Computed values

crystal; symmetry; method; bulk modulus [GPa]
Ag1 Ge1 I1 O6; P312; r2SCAN+rVV10; 97
Cr5 Sn1; P-3m1; DFT-PBEsol; 182